First-principles data

single Pd adatom on free-standing pristine monolayer h-BN under 2% biaxial tensile strain, as adsorbed by r²SCAN+rVV10 (remark: this method missed its lab check) => distance from the sheet's mid-plane 2.06 Å
one Ta atom on free-standing pristine monolayer 1T-HfS2, where it lands by r²SCAN+rVV10 (remark: this method missed its lab check) => distance from the sheet's mid-plane 2.27 Å
lone In atom on a free-standing 1H-MoS₂ sheet, one layer thick, with Re substituting for one Mo, transition state for permeation through the layer by r²SCAN+rVV10 => distance from the sheet's mid-plane 1.35 Å, Bader charge of In 0.97 e, Hirshfeld moment of In 0.01 μB, net spin moment 0 μB, shortest In-S distance 2.24 Å, shortest In-Re distance 2.48 Å
one Cu atom on free-standing graphene with a single C vacancy, at 4% biaxial tension, where it lands by r²SCAN+rVV10 (remark: this method missed its lab check) => distance from the sheet's mid-plane 0.81 Å
one B atom on free-standing monolayer h-BN with a divacancy, where the atom lands by r²SCAN+rVV10 => distance from the sheet's mid-plane 0.33 Å, Bader charge of B 1.56 e, magnetic moment in the PAW sphere of B 0.23 μB, shortest distance from the guest B to the sheet's N 1.44 Å, largest displacement of an atom of the sheet 0.39 Å, net spin moment 1 μB
lone scandium (Sc) atom on free-standing monolayer h-BN with a six-atom vacancy (one ring) singly H-terminated at each of 6 rim atoms, transition state for permeation through the layer by r²SCAN+rVV10 => distance from the sheet's mid-plane 0.02 Å, Bader charge of Sc 1.10 e, Hirshfeld moment of Sc 0.67 μB, net spin moment 1 μB, shortest Sc-H distance 1.93 Å, shortest Sc-B distance 2.23 Å
one V atom on free-standing pristine monolayer 1H-WSe2, at the transition state for passing through by r²SCAN+rVV10 (remark: the top is a crossing of two electronic states) => distance from the sheet's mid-plane 1.94 Å, Bader charge of V 1.00 e, shortest V-Se distance 2.29 Å, shortest V-W distance 2.34 Å, deformation energy of the sheet 4.41 eV
In adatom on freestanding O-doped divacancy graphene with 4 O atoms substituted at the vacancy edge, as adsorbed by r²SCAN+rVV10 (remark: this method missed its lab check) => distance from the sheet's mid-plane 1.75 Å
single Cr atom on freestanding 1T-PtS₂ monolayer with two S vacancies at nearest sites on opposite faces, transition state for permeation through the layer by r²SCAN+rVV10 (remark: the highest hop lies on one face, not in the crossing) => distance from the sheet's mid-plane 1.60 Å, Bader charge of Cr 1.00 e, Hirshfeld moment of Cr 4.07 μB, net spin moment 4 μB, shortest Cr-Pt distance 2.44 Å, deformation energy of the sheet 1.05 eV
one Y atom on free-standing pristine monolayer 1H-NbS2, at the transition state for passing through by rev-vdW-DF2 => distance from the sheet's mid-plane 0.99 Å, Bader charge of Y 1.80 e, Hirshfeld moment of Y 0.00 μB, net spin moment 0 μB, shortest Y-S distance 2.50 Å, shortest Y-Nb distance 3.12 Å
one O atom + pristine monolayer graphene (free-standing), where the atom lands by r²SCAN+rVV10 => distance from the sheet's mid-plane 1.45 Å, Bader charge of O -0.86 e, magnetic moment in the PAW sphere of O 0.00 μB, shortest distance from the guest O to the sheet's C 1.46 Å, largest displacement of an atom of the sheet 0.47 Å, net spin moment 0.00 μB
one Re atom on a perfect, vacancy-free 1H-NbS₂ ML sheet (freestanding), transition state for permeation through the layer by rev-vdW-DF2 => distance from the sheet's mid-plane 0.10 Å, Bader charge of Re 0.67 e, Hirshfeld moment of Re 0.00 μB, net spin moment 0 μB, shortest Re-S distance 2.37 Å, shortest Re-Nb distance 2.52 Å
single nickel atom on free-standing graphene with a V2(555-777) defect, as adsorbed by r²SCAN+rVV10 (remark: this method missed its lab check) => distance from the sheet's mid-plane 1.64 Å
one Mo atom on free-standing monolayer 1H-MoS2 with two S vacancies, one in each face and as close as they can be, at 4% biaxial tension, at the transition state for passing through by r²SCAN+rVV10 => distance from the sheet's mid-plane 0.37 Å, Bader charge of Mo 0.23 e, Hirshfeld moment of Mo 0.00 μB, net spin moment 0 μB, shortest Mo-Mo distance 2.24 Å, shortest Mo-S distance 2.76 Å
one W adatom on free-standing monolayer h-BN with a four-atom hole (one N and its three neighbours) whose 6 rim atoms each carry one H, as adsorbed by r²SCAN+rVV10 (remark: this method missed its lab check) => distance from the sheet's mid-plane 2.62 Å
Ga adatom on freestanding O-doped divacancy graphene with 4 O atoms substituted at the vacancy edge, transition state for permeation through the layer by r²SCAN+rVV10 => distance from the sheet's mid-plane 0.13 Å, Bader charge of Ga 1.18 e, Hirshfeld moment of Ga 0.52 μB, net spin moment 1 μB, shortest Ga-O distance 1.91 Å, shortest Ga-C distance 1.95 Å
one Pt atom on free-standing graphene with a four-atom hole (one C and its three neighbours) whose 6 rim atoms each carry one H, where it lands by r²SCAN+rVV10 (remark: this method missed its lab check) => distance from the sheet's mid-plane 0.99 Å
one Rh atom on a perfect, vacancy-free 1H-NbS₂ ML sheet (freestanding), transition state for permeation through the layer by rev-vdW-DF2 => distance from the sheet's mid-plane 0.62 Å, Bader charge of Rh 0.01 e, Hirshfeld moment of Rh 0.00 μB, net spin moment 0 μB, shortest Rh-S distance 2.32 Å, shortest Rh-Nb distance 2.42 Å
one Al adatom on free-standing monolayer h-BN with a four-atom hole (one N and its three neighbours) whose 6 rim atoms are replaced by O, as adsorbed by r²SCAN+rVV10 (remark: this method missed its lab check) => distance from the sheet's mid-plane 1.98 Å
one Bi atom on suspended single-layer 1H-WSe₂ with a vacancy cluster of one W plus its six nearest-neighbour Se atoms, as adsorbed by r²SCAN+rVV10 (remark: this method missed its lab check) => distance from the sheet's mid-plane 0.00 Å
one Zr atom on a perfect, vacancy-free 1H-WS₂ ML sheet (freestanding), as adsorbed by r²SCAN+rVV10 (remark: this method missed its lab check) => distance from the sheet's mid-plane 3.21 Å
one Cr atom on free-standing monolayer 1H-WS2 with one W vacancy, where it lands by r²SCAN+rVV10 (remark: this method missed its lab check) => distance from the sheet's mid-plane 0.00 Å
one Bi atom on a free-standing 1H-MoS₂ monolayer with an S tetravacancy, two adjacent sites vacant in both the top and bottom faces, as adsorbed by r²SCAN+rVV10 (remark: this method missed its lab check) => distance from the sheet's mid-plane 2.23 Å
single Co atom on unsupported graphene with a six-carbon hole (one ring) functionalized with F, one per rim atom on all 6 rim atoms, transition state for permeation through the layer by r²SCAN+rVV10 => distance from the sheet's mid-plane 1.61 Å, Bader charge of Co 0.89 e, Hirshfeld moment of Co 1.84 μB, net spin moment 1 μB, shortest Co-C distance 1.94 Å, shortest Co-F distance 1.97 Å